Simulation summary

Q: What does PBEsol give for rhombohedral ordered ScTe0.5Se0.5 [R-3m]?
A: The volume is 22 Å³/atom.

Task: estimate the PET-OMAD-S (machine-learned potential) result for orthorhombic Ti2NbTaSi4 [Pmmm] (-1.6% isotropic strain within the (010) plane).
Answer: volume 15 Å³/atom